Calculated properties

| Formula | Space group | Theory | Remark | Density of states within about 0.4 eV of the Fermi energy [states/eV per atom] |
|---|---|---|---|---|
| B1 SnC | - | r2SCAN+D3(BJ) | doubtful | 0.305 |
| InSbTe₃ | P1̄ | PBE+D3(BJ) | doubtful | 0.284 |